Simulation summary

| Formula | Space group | Method | Remark | Energy of mixing from PdNb2S6 and PdNb2Se6 in the C2/m structure [meV/atom] |
|---|---|---|---|---|
| Nb$_{2}$PdSe$_{3}$S$_{3}$ | #8 | PET-MAD-S 1.6 (machine-learned potential) | doubtful: it includes the strain energy of another functional's geometry | -0.393 |